Simulation summary

Within DFT (r2SCAN), RhSc3O6 (space group #148) (at 300 K) is found to have a frequency at which the normalised accumulated lattice thermal conductivity reaches 50% of 83 cm⁻¹ and a frequency at which the normalised accumulated lattice thermal conductivity reaches 90% of 191 cm⁻¹.
Within DFT (r2SCAN), RuBa2O2Se2 (space group #12) (at 300 K) is found to have a frequency at which the normalised accumulated lattice thermal conductivity reaches 50% of 50 cm⁻¹ and a frequency at which the normalised accumulated lattice thermal conductivity reaches 90% of 141 cm⁻¹.